First-principles data

## SnO2 (P42/mnm) with Br on 1.04% of the O sites (5.7×10²⁰ cm⁻³), periodic array of neutral dopants, at the undoped r2SCAN lattice, site symmetry mm2, no spin-orbit coupling
LAK on r2SCAN geometries results
remark: not checked against measurements; another form is close in energy, and other methods may prefer it
number of free electrons per dopant: 1

## Si-doped MgZnO2 (Pmc2₁), 6.25% Si_Mg, 1.3×10²¹ cm⁻³, ordered alloy, neutral dopants in a periodic supercell, undoped r2SCAN lattice parameters, without SOC
LAK on r2SCAN geometries results
remark: not checked against measurements
number of free electrons per dopant: 2